First-principles data

crystal; case; theory; remark; Fermi contact term for ⁶⁹Ga [MHz]; axial hyperfine coupling constant b of ⁶⁹Ga (with A∥ = a + 2b) [MHz]
wurtzite gallium nitride; tin substitutional on gallium neighboring a manganese substitutional on gallium, charge +1, spin 2, about C1 symmetry, nucleus: Ga with 4 N at 1.92 to 1.96 Å, 3.26 Å from the atom with the most spin; PBEsol on HSE06 geometries; the isotropic part lacks core polarization; 23.5; 1.26